Simulation summary

Task: estimate the PBEsol result for orthorhombic CoPtRhTa [No. 47] (+1% [001] uniaxial strain).
Answer: density of electronic states g(E) within roughly 0.2 eV on either side of the Fermi level 0.532 states/eV per atom, average electron speed at the Fermi level 3.235 10⁵ m/s, spin polarisation in the vicinity of the Fermi level -21.94 %, maximum site-projected spin moment 0.685 μ_B, MCA energy (positive for easy-axis anisotropy) -0.055 meV per atom and magnetocrystalline anisotropy energy density (positive for an easy axis) -0.635 MJ/m³

Task: estimate the r2SCAN result for rhombohedral CoPd₂PtTe₆ [No. 148] (at p = 1.5 GPa).
Answer: density of electronic states g(E) within roughly 0.2 eV on either side of the Fermi level 0.457 states/eV per atom

Q: What does r2SCAN give for tetragonal ordered MnIn₀.₂Al₀.₈ [No. 123]?
A: The density of electronic states g(E) within roughly 0.2 eV on either side of the Fermi level is 0.460 states/eV per atom, the spin polarisation in the vicinity of the Fermi level is -34.56 % and the maximum site-projected spin moment is 2.834 μ_B.

Task: estimate the LDA result for orthorhombic ordered Mg₁.₅Zn₀.₅Au [No. 65].
Answer: density of electronic states g(E) within roughly 0.2 eV on either side of the Fermi level 0.270 states/eV per atom

Q: What does HSE06 give for YCuSi [P4/nmm]?
A: The density of electronic states g(E) within roughly 0.2 eV on either side of the Fermi level is 0.245 states/eV per atom.

Q: What does PBEsol give for rhombohedral Mn₃Se₆V [No. 148] (-0.8% (0001) biaxial strain)?
A: The density of electronic states g(E) within roughly 0.2 eV on either side of the Fermi level is 0.646 states/eV per atom, the spin polarisation in the vicinity of the Fermi level is -6.44 %, the maximum site-projected spin moment is 2.619 μ_B, the E(ε) − E(0) is 0.665 meV per atom and the direction-averaged in-plane stress σip (positive for tension) is -0.918 GPa.

Task: estimate the LDA result for trigonal F₆NiRu [No. 149].
Answer: density of electronic states g(E) within roughly 0.2 eV on either side of the Fermi level 0.593 states/eV per atom, spin polarisation in the vicinity of the Fermi level -98.82 % and maximum site-projected spin moment 1.634 μ_B

Task: estimate the BEEF-vdW result for rhombohedral F₆RhSn [No. 148].
Answer: density of electronic states g(E) within roughly 0.2 eV on either side of the Fermi level 0.340 states/eV per atom

Q: What does r2SCAN give for tetragonal Ag₄Sr [No. 139] (+1.6% (100) biaxial strain)?
A: The density of electronic states g(E) within roughly 0.2 eV on either side of the Fermi level is 0.359 states/eV per atom, the E(ε) − E(0) is 1.060 meV per atom and the direction-averaged in-plane stress σip (positive for tension) is 0.357 GPa.

Q: What does PBEsol+SOC give for CeAu2In [Fm-3m]?
A: The density of electronic states g(E) within roughly 0.2 eV on either side of the Fermi level is 1.593 states/eV per atom, the maximum site-projected spin moment is 0.430 μ_B and the maximum absolute site-resolved orbital moment m_orb is 0.356 μ_B.

Task: estimate the GAM result for Ta2WMo6 [C2/m] (+2% uniaxial strain along [001]).
Answer: density of electronic states g(E) within roughly 0.2 eV on either side of the Fermi level 0.459 states/eV per atom

Q: What does MS1 give for tetragonal Co₆CrSn [No. 123]?
A: The density of electronic states g(E) within roughly 0.2 eV on either side of the Fermi level is 0.709 states/eV per atom, the spin polarisation in the vicinity of the Fermi level is 28.16 % and the maximum site-projected spin moment is 2.893 μ_B.

Q: What does HSE06 give for tetragonal MoNb₂Ru [No. 123]?
A: The density of electronic states g(E) within roughly 0.2 eV on either side of the Fermi level is 0.263 states/eV per atom.

Task: estimate the AM05 result for cubic CoNi₂Sn [No. 216].
Answer: density of electronic states g(E) within roughly 0.2 eV on either side of the Fermi level 1.250 states/eV per atom, average electron speed at the Fermi level 1.876 10⁵ m/s and maximum site-projected spin moment 0.003 μ_B

Task: estimate the HSE12s result for orthorhombic CuPtRuTi [No. 47] (at p = 6 GPa).
Answer: density of electronic states g(E) within roughly 0.2 eV on either side of the Fermi level 0.517 states/eV per atom and average electron speed at the Fermi level 4.038 10⁵ m/s

Q: What does LDA give for PtAl4Si [P4/mmm]?
A: The density of electronic states g(E) within roughly 0.2 eV on either side of the Fermi level is 0.268 states/eV per atom.